Computed values

MnFe2 (C2/m, no. 12), -2.4% [001] uniaxial strain / MACE-MPA-0 (machine-learned potential) (remark: doubtful) / strain energy 5.792 meV atom⁻¹ / tension-positive uniaxial stress -7.674 GPa